DFT results

compound; symmetry; system; method; surface energy σ [J/m2]
MnTiO3; Pnma; (111) surface; r2SCAN+U; 1.3
CaLaNb2O3N3 (001); #6; -; DFT-r2SCAN; 1.3
CaGe2; P-3m1; (01-12) surface; DFT-r2SCAN; 0.8
Ba3MgTe2S3 (100); #4; -; r2SCAN+rVV10; 0.3